Calculated properties

According to DFT-r2SCAN, an O vacancy near the interface of nitrided SiO2 on 4H-SiC(11-20) (a-SiO2 side, 3.4 Å from interface 1, site with 2 Si nearest neighbors) (remark: one site in one model; the same calculation in HSE06 missed its lab check) has an effective Hubbard correlation energy U of the defect at charge +1 of -0.89 eV.